Calculated properties

[DFT-r2SCAN] Zn3PtRh2Zr3 (P-62m, #189): Fermi-level DOS including spin-orbit effects = 0.70 per eV per atom, atomization energy per atom with SOC = 4.84 eV atom⁻¹